* Rh4Cu5 (space group I4/mmm): DFT-HSE06 near-Fermi-level density of states (DOS, window half-width ≈ 0.4 eV) 0.676 states/eV per atom
* La6Zn17GaIn6 (space group C2): DFT-HSE06 near-Fermi-level density of states (DOS, window half-width ≈ 0.4 eV) 0.344 states/eV per atom
* Hf2NbVN4 (space group P3m1): DFT-PBEsol near-Fermi-level density of states (DOS, window half-width ≈ 0.4 eV) 0.375 states/eV per atom
* Nb3Ru5B2 (space group P4/mbm), Cl on the B site, site fraction 1/8: r²SCAN+D3(BJ) near-Fermi-level density of states (DOS, window half-width ≈ 0.4 eV) 0.378 states/eV per atom
* τ-manganese aluminum: DFT-PBEsol near-Fermi-level density of states (DOS, window half-width ≈ 0.4 eV) 0.595 states/eV per atom, spin polarization around the Fermi energy -40.16 %, maximum atom-resolved spin moment 2.221 μ_B [expt.: MnAl (τ, P4/mmm): ordered moment = 1.94 μB (for Mn)]
* Ba5Pt2In (space group Fmmm): DFT-HSE06 near-Fermi-level density of states (DOS, window half-width ≈ 0.4 eV) 0.603 states/eV per atom
* Sn2GeSi (space group P63mc), neutral Sn vacancy defect (next to 1 Ge and 3 Sn), simulation box of 32 atoms: mBEEF near-Fermi-level density of states (DOS, window half-width ≈ 0.4 eV) 0.260 states/eV per atom
* Ge5Si2C (space group Cmm2), B on the C site, site fraction 1/4: GFN1-xTB (tight binding) near-Fermi-level density of states (DOS, window half-width ≈ 0.4 eV) 0.342 states/eV per atom
* TaNbS4 (space group P2/m): DFT-r2SCAN near-Fermi-level density of states (DOS, window half-width ≈ 0.4 eV) 0.488 states/eV per atom
* Nb6WCN6 (space group Cm): DFT-r2SCAN near-Fermi-level density of states (DOS, window half-width ≈ 0.4 eV) 0.138 states/eV per atom
* CaCo2Ga3 (space group Cmcm): DFT-r2SCAN near-Fermi-level density of states (DOS, window half-width ≈ 0.4 eV) 0.643 states/eV per atom
* Cu2GaAl3 (space group P-4m2), neutral Al vacancy defect (site 3 of 3), simulation box of 48 atoms: DFT-r2SCAN near-Fermi-level density of states (DOS, window half-width ≈ 0.4 eV) 0.322 states/eV per atom
* NbWCr2 (space group P4/mmm), neutral Cr vacancy defect, simulation box of 32 atoms: DFT-PBEsol near-Fermi-level density of states (DOS, window half-width ≈ 0.4 eV) 0.732 states/eV per atom
* Y6PdIn2 (space group P-62m), Zr substituting for Y (14-fold site), 1 in 18: MS-PBEl near-Fermi-level density of states (DOS, window half-width ≈ 0.4 eV) 1.327 states/eV per atom
* nickel aluminate (space group I41/amd), Rh on the Ni site, site fraction 1/4: LDA+U near-Fermi-level density of states (DOS, window half-width ≈ 0.4 eV) 0.230 states/eV per atom, spin polarization around the Fermi energy -22.56 %, M_tot per cell 8.745 μ_B, maximum atom-resolved spin moment 2.013 μ_B
* ScCoSn4 (space group Fmmm), neutral Sc-on-Sn antisite (site 2 of 2), 24-atom cell: DFT-PBEsol near-Fermi-level density of states (DOS, window half-width ≈ 0.4 eV) 0.556 states/eV per atom
* Ta4Cr2C3 (space group P3m1), W on the Ta site (site 4 of 4), site fraction 1/16: AM05 near-Fermi-level density of states (DOS, window half-width ≈ 0.4 eV) 0.451 states/eV per atom
* Ba2Ag4Sn3Bi (space group P-4m2): SG4 near-Fermi-level density of states (DOS, window half-width ≈ 0.4 eV) 0.466 states/eV per atom
* YSc7 (space group Fm-3m), neutral Sc vacancy defect (next to 10 Sc and 2 Y), simulation box of 32 atoms: DFT-PBEsol near-Fermi-level density of states (DOS, window half-width ≈ 0.4 eV) 1.801 states/eV per atom
* SrCuGe (space group P4/nmm), Li on the Cu site, site fraction 1/8: DFT (LDA) near-Fermi-level density of states (DOS, window half-width ≈ 0.4 eV) 0.524 states/eV per atom
* WPt6Ni (space group P4/mmm): DFT-r2SCAN near-Fermi-level density of states (DOS, window half-width ≈ 0.4 eV) 0.780 states/eV per atom, spin polarization around the Fermi energy -27.62 %, maximum atom-resolved spin moment 1.013 μ_B
* Ca2Cu4ZnGa3 (space group P-4m2), neutral Cu antisite on the Ga site (5-fold site), simulation box of 30 atoms: DFT-r2SCAN near-Fermi-level density of states (DOS, window half-width ≈ 0.4 eV) 0.447 states/eV per atom
* V5Re6Si (space group Cmmm): DFT-r2SCAN near-Fermi-level density of states (DOS, window half-width ≈ 0.4 eV) 0.426 states/eV per atom
* filled skutterudite LaRu4As12 (space group Im-3), Pt substituting for Ru, 1 in 8: rev-vdW-DF2 near-Fermi-level density of states (DOS, window half-width ≈ 0.4 eV) 0.180 states/eV per atom